HSE06 ΔSCF on r²SCAN+rVV10 geometries run on pristine β-Ga2O3(010), surface Ga atom (bonded to H and 3 O; 0.2 Å above the adsorbate-free surface's top heavy atom) beside reacted SiH3(NiPr2) (split into C6H16NSi (on Ga and O) and H (on Ga)), surface coverage 0.73 nm⁻² (remark: its lab check passed, but had no case like this; the surface is metastable, as it has a lower form; its calibration, in a metal, may not carry over; other products may be lower) finished: Ga 2p3/2 core-level binding energy (CLBE, from the surface's pre-adsorption vacuum level, aligned to one measured peak) = 1122.97 eV